amorphous indium gallium oxide with an atomic In:Ga ratio of 1:1, O atom (bonded to 4 Ga; 2.84 Å from the defect) at an O vacancy holding one H (charge +1; as H on metal; the missing O was bonded to 1 In and 2 Ga; nearest metals Ga at 1.9 Å, Ga at 1.9 Å, In at 2.4 Å, In at 3.4 Å and Ga at 3.5 Å) by LAK on r²SCAN geometries (remark: such values missed their lab check; a learned potential made the glass) -> nuclear quadrupole coupling constant C_Q of ¹⁷O 3.82 MHz
added Ru atom in a-Sc2O3, charge +4, mean over cells' lowest sites by r2SCAN (remark: this method missed its lab check; a learned potential made the glass) -> shortest interatomic distance from Ru 1.92 angstrom